According to r2SCAN+rVV10, HfCl4 adsorbed on Si(100)-(2×1), with one NH2 and one H on each dimer, and every NH2 on the same side of the row (coverage 0.85 per nm², intact) has a net Bader charge on the adsorbate of -0.16 e and a vacuum level shift on adsorption of 1.43 eV.
According to r2SCAN ΔSCF on r2SCAN+rVV10 geometries, a Ga atom (bonded to 3 C, and to O of the surface) of intact adsorbed GaMe3 on HfO2(-111) (monoclinic, clean surface) (0.76 nm⁻² coverage) (remark: its lab check passed, but had no case like this; its calibration, in a metal, may not carry over) has a core-level Ga 2p3/2 binding energy (from the vacuum level of the adsorbate-free surface, calibrated to one measured line) of 1121.35 eV.
According to DFT-r2SCAN, W on Y's site in rhombohedral YOF (space group R-3m) (remark: the spin is unsure) has a unpaired electrons (charge -4) of 1, a local moment on the W atom (charge +2, in its PAW sphere) of 0.84 μB, a local moment on the W atom (charge +1, in its PAW sphere) of 1.71 μB, a local moment on the W atom (charge -1, in its PAW sphere) of 1.58 μB, a local moment on the W atom (charge -2, in its PAW sphere) of 2.34 μB and a local moment on the W atom (charge -4, in its PAW sphere) of 0.97 μB.
At the transition-state theory on optB88-vdW//r2SCAN+rVV10 level, the reaction O-H* + RuCpEt(CO)2 → O-RuEt(CO)2* + CpH (RuCpEt(CO)2 = dicarbonyl(cyclopentadienyl)(ethyl)ruthenium) on amorphous Al2O3 film surface with an areal OH density of 7.2/nm² (1.11 nm² supercell, gas pressure 10 Pa) (remark: r2SCAN+rVV10 missed its lab check on sticking probabilities; a higher saddle may lie on the way; includes a surface proton's move; one patch of a glass that a learned potential made; the slab has a lower form) shows a log10 of the net rate per site in s⁻¹, ignoring competing reactions (150 °C) of -2.7, a log10 of the net rate per site in s⁻¹, ignoring competing reactions (250 °C) of -2.5, a log10 of the net rate per site in s⁻¹, ignoring competing reactions (350 °C) of -2.4 and a log10 of the net rate per site in s⁻¹, ignoring competing reactions (450 °C) of -2.3.
According to DFT-r2SCAN, nitrogen in an interstitial position (N_i) in ordered Hf0.5Zr0.5O2 (space group Cmmm, orthorhombic) has a distance from the N atom to its nearest neighbour, O (charge +3) of 1.28 Å and a distance from the N atom to its nearest neighbour, O (charge +1) of 1.28 Å.
At the r2SCAN+rVV10 level, AlMe2Cl on clean MgO(100) (not dissociated, surface concentration 0.71E14 cm-2) shows a deformation energy of the surface of 0.60 eV, a deformation energy of the adsorbate of 0.66 eV, an interaction energy of the deformed adsorbate and surface of -3.56 eV and a nonlocal dispersion term of the adsorption energy of -0.35 eV.
According to DFT-r2SCAN, Na1 O4 Pd3 (space group Pm-3n, cubic) (r2SCAN-optimized geometry) has a ballistic conductance per area (across the (001) plane) of 0.321 ×10¹⁵ S/m², a ballistic conductance per area (across the (110) plane) of 0.353 ×10¹⁵ S/m² and a ballistic conductance per area (across the (111) plane) of 0.375 ×10¹⁵ S/m².
According to r2SCAN+rVV10//rev-vdW-DF2, the reaction of adsorbed Pt(CH3)2(CO)2 with adsorbed H to give adsorbed Pt(CH3)(CO)2 and CH4 on silicon-terminated PtSi(011) (lattice constants b < a < c) (remark: this method puts whole depositions too far uphill) has a reaction energy (each species adsorbed separately) of -0.22 eV.
At the HSE06 on r2SCAN geometries level, an O atom (bonded to 2 In and 2 Zn at 2.08 to 2.18 Å) in a-In–Ga–Zn–O with cation ratio In:Ga:Zn = 1:1:4 (quenched structure 2, no defects) (remark: such values missed their lab check; a learned potential made the glass; the sign means little, as η is near 1) shows a quadrupole coupling C_Q of ¹⁷O of -2.30 MHz.
According to r2SCAN+rVV10, non-polar orthorhombic (Pbcn) HfO2 with Gd on 3.12% of the cation sites, Sc on 3.12% of the cation sites and compensating vacancies on 1.56% of the O sites (stress-free, one quasi-random Hf30GdScO63 cell) (remark: not checked against measurements) has an energy relative to the polar Pca21 phase of 81.3 meV per formula unit.
According to DFT-HSE06, missing O atom near the interface of an Al2O3 film on GaN(0001) (Ga-face (0001) GaN/amorphous Al2O3 interface 1, 0.8 Å on the a-Al2O3 side, bonded to 2 Al + 1 Ga) (remark: one site in one model; a lower structure may be missing; this method missed its lab check) has a transition level above valence band of GaN (+2/0) of 2.05 eV, a transition level below conduction band of GaN (+2/0) of 1.16 eV, a transition level above valence band of amorphous Al2O3 (+2/0) of 2.56 eV and a transition level below conduction band of amorphous Al2O3 (+2/0) of 2.88 eV.
At the harmonic transition-state theory on rev-vdW-DF2 level, the formation of 2 OH* from H2O* and O* on the Cu(111) facet (remark: this method missed its lab check on barriers; a lower minimum lies just before the saddle) shows a log10 of the forward rate constant in s⁻¹ (200 °C, per site at unit coverages) of 13.0, a log10 of the forward rate constant in s⁻¹ (300 °C, per site at unit coverages) of 12.9 and a log10 of the forward rate constant in s⁻¹ (400 °C, per site at unit coverages) of 12.6.
At the transition-state theory on r2SCAN+rVV10 level, the reaction Ru(dmbd)(CO)3 → Ru(dmbd)(CO)2* + CO* (Ru(dmbd)(CO)3 = tricarbonyl(2,3-dimethylbutadiene)ruthenium) at a full inhibitor layer of acetylacetone (enol) (bound by Hacac → C5H7O2* + ½ H2; 2.5 per nm²), less one molecule per cell, on Ru (0001), bare (1.57 nm² supercell, gas pressure 10 Pa) (remark: not checked against measurements; a higher saddle may lie on the way; an upper limit; the rate leaves out the wait in a deeper state, so may be far too fast; with estimated vibrations) shows a log10 of the net rate per site in s⁻¹, ignoring competing reactions (150 °C) of 4.2, a log10 of the net rate per site in s⁻¹, ignoring competing reactions (250 °C) of 4.1 and a log10 of the net rate per site in s⁻¹, ignoring competing reactions (350 °C) of 4.1.
According to DFT-PBEsol, zinc diffusing interstitially in baddeleyite (zirconium(IV) oxide) (path: the lowest for long-range travel within one plane, charge +2) (remark: not checked against measurements) has a migration barrier of 2.07 eV.
According to r2SCAN+rVV10, a RuAl/Hf0.5Zr0.5O2/RuAl capacitor (polar Pca2_1 (001) film, (110) electrodes, short-circuited) (8 cation planes thick, ordered alloy, CsCl-type RuAl strained to fit the film, abrupt single-domain model, polarization counted from cubic fluorite, at the interface that the polarization points away from) (remark: not checked against measurements) has an areal density of contacts from the film's Zr to the electrode's Al of 2.5 per nm², a shortest length of contacts from the film's Zr to the electrode's Al of 2.96 Å, a mean length of contacts from the film's Zr to the electrode's Al of 2.98 Å, an areal density of contacts from the film's Hf to the electrode's Al of 5.0 per nm², a shortest length of contacts from the film's Hf to the electrode's Al of 3.08 Å and a mean length of contacts from the film's Hf to the electrode's Al of 3.23 Å.
According to DD-r2SCAN, substitutional osmium on the gallium site (OsGa) in wurtzite gallium mononitride (spin magnetic moments of 2 and 1 μB in charge states +3 and +2, respectively) has a mass-weighted displacement ΔQ between the charge states (+3/+2) of 1.73 amu^½ Å and a largest displacement of an atom between the charge states (+3/+2) of 0.08 Å.
According to HISS, missing O atom near the interface of a HfO2 film on Si(001) (4.2 Å inside the a-HfO2 layer, measured from interface 2 at the lower Si (001) face, site with 3 Hf neighbours) (remark: one site in one model; one charge is only metastable; the defect moves or rebonds away from this site; not converged with the cell's size; a lower structure may be missing; the same calculation in HSE06 missed its lab check) has a transition level above valence band of Si (+2/+1) of 2.47 eV and a transition level above valence band of Si (+2/0) of 1.81 eV.
At the ωB97M-V//ωB97X-D3(BJ) level, the reactant complex of the gas-phase protolysis Cu(iPr-amd) + HI → CuI + HiPr-amd (singlet; HiPr-amd: N,N'-diisopropylacetamidine, iPr-amd: N,N'-diisopropylacetamidinate) (remark: not checked against measurements) shows an enthalpy at 298 K relative to the separated reactants of -86.0 kJ/mol.
According to rev-vdW-DF2, CH2CH(ads) → CH2C(ads) + H(ads) on CoSi2(110) with mixed Co/Si termination (remark: this method missed its lab check) has an activation barrier from the adsorbed reactant of 1.28 eV.
At the DFT (LDA) level, a 0°-aligned SnS2-on-GaSe heterobilayer in the AbbA CaB registry (stacking order: bottom → top, anions: uppercase, in-plane lattices: strained to match) (remark: not checked against measurements) shows a valence band maximum relative to the vacuum above of -6.000 eV and a conduction band minimum relative to the vacuum above of -5.520 eV.
At the HSE06 on r2SCAN+rVV10 geometries level, the RP-type layered perovskite Sr2TiO4 ((001) film clamped to the lattice of SrMoO3, space group Fmm2) (remark: not checked against measurements) shows a theoretical band gap of 3.46 eV.
At the ωB97X-D3(BJ) level, gaseous AlMeCl2⁺ (doublet, cation of: dichloro(methyl)aluminium) shows a zero-point energy of 0.997 eV, a lowest harmonic wavenumber of 22 cm-1 and a highest harmonic wavenumber of 3250 cm-1.
At the scalar-relativistic LDA level, an isolated pair of neutral C and O atoms (lowest electronic state found, relative to the separate atoms) (remark: not checked against measurements) shows an interaction energy (0.25 Å apart) of 740.3 eV, an interaction energy (0.3 Å apart) of 503.8 eV, an interaction energy (0.35 Å apart) of 362.4 eV, an interaction energy (0.4 Å apart) of 265.1 eV, an interaction energy (0.45 Å apart) of 190.7 eV and an interaction energy (0.5 Å apart) of 133.9 eV.
According to ωB97X-D3(BJ), the reactant complex of the gas-phase oxygen transfer PtCl2(CO) + N2O → PtOCl2(CO) + N2 (singlet spin state) has a N-O distance (bond that the reaction breaks) of 1.21 Å, a N-O Mayer bond order (bond that the reaction breaks) of 1.41, a Pt-O distance (bond that the reaction forms) of 2.19 Å and a Pt-O Mayer bond order (bond that the reaction forms) of 0.24.
According to r2SCAN ΔSCF on r2SCAN+rVV10 geometries, an Al atom (bonded to 4 Cl; one of 2 alike) of gaseous aluminium trichloride dimer (Al2Cl6) (isolated-molecule calculation) (remark: its lab check passed, but lacked some of these elements) has a core-level Al 2p3/2 binding-energy shift (relative to Al bonded to 3 Cl in gaseous AlCl3) of -0.03 eV, an initial-state part of the Al 2p3/2 shift (relative to Al bonded to 3 Cl in gaseous AlCl3) of 0.27 eV and a final-state (screening) part of the Al 2p3/2 shift (relative to Al bonded to 3 Cl in gaseous AlCl3) of -0.30 eV.
According to LDA on rescaled PBEsol geometries, the A-type step on the (111) surface of nickel disilicide (fluorite structure, unreconstructed, terraces terminated by a complete Si-Ni-Si trilayer, single-layer step, from vicinal (335) with terrace width 12.1 Å, third most stable edge termination in PBEsol at mid-range chemical potentials, lowest-coordinated atom 4-fold Ni, Si deficit of 1 per period relative to bulk plus terraces) (remark: the same calculation in r2SCAN+rVV10 missed its lab check) has a step formation energy per period (chemical potentials midway between the pure elements' limits) of 1112 meV, a step formation energy per length (chemical potentials midway between the pure elements' limits) of 293.2 meV/Å, a step formation energy per period (Ni-rich, at pure Ni's chemical potential) of 767 meV and a step formation energy per period (Si-rich, at pure Si's chemical potential) of 1457 meV.
At the r2SCAN+rVV10 with HSE06 band edges level, boron in an interstitial position (B_i) in 2H-tungsten(IV) selenide (space group P6_3/mmc, hexagonal) (remark: a lower state may be missing; a charge may not be stable) shows a transition level above valence band (+1/0) of 0.59 eV, a transition level below conduction band (+1/0) of 0.91 eV, a transition level above valence band (0/-1) of 0.82 eV and a transition level below conduction band (0/-1) of 0.68 eV.
According to harmonic transition-state theory on RPBE//rev-vdW-DF2, the Langmuir-Hinshelwood step O* + C5H5* → OH* + cyclo[CCHCHCHCH]* on the (110) facet of W has a log10 of the forward rate constant in s⁻¹ (200 °C, per site at unit coverages) of -1.8, a log10 of the forward rate constant in s⁻¹ (300 °C, per site at unit coverages) of 0.8, a log10 of the forward rate constant in s⁻¹ (400 °C, per site at unit coverages) of 2.7 and a log10 of the backward rate constant in s⁻¹ (300 °C, per site at unit coverages) of 9.7.
At the PBEsol on r2SCAN geometries level, zinc diffusing interstitially in titanium disilicide (space group Fddd, orthorhombic) (c > b > a) (remark: not checked against measurements) shows a migration barrier (along [110]) of 0.52 eV, a migration barrier (in all three dimensions) of 0.91 eV and a solution energy at the highest saddle (against bulk Zn) of 3.38 eV.
According to DFT-PBEsol, 3-atom Cu cluster on the Ti(0001) surface (lowest-energy flat-lying configuration) (remark: the program warned about an electronic state; the slab's magnetism may be an artefact) has a shortest Cu-Cu distance within the cluster of 2.53 Å, a shortest distance to a surface Ti atom of 2.41 Å, a net Hirshfeld spin moment on the cluster of 0.0 μB and an adhesion energy against the free cluster frozen in this shape (positive if bound) of 8.79 eV.
According to ωB97M-V//ωB97X-D3(BJ), gas-phase fragmentation of the NbO(OH)2⁻ anion to O⁻ and neutral Nb(OH)2 (remark: not checked against measurements) has a dissociation energy at 0 K of 6.69 eV.
At the harmonic transition-state theory on optB88-vdW//rev-vdW-DF2 level, the reaction Co(CH3CH(CH3)NCHCHNC(CH3)CH3)* → Co* + CH3CH(CH3)NCHCHNC(CH3)CH3* on Al/Co-terminated CoAl(110) (remark: the same calculation in rev-vdW-DF2 missed its lab check on barriers; the saddle has no imaginary mode on a rigid slab; the program warned about an electronic state) shows a log10 of the forward rate constant in s⁻¹ (200 °C) of 2.2, a log10 of the forward rate constant in s⁻¹ (300 °C) of 4.1 and a log10 of the forward rate constant in s⁻¹ (400 °C) of 5.4.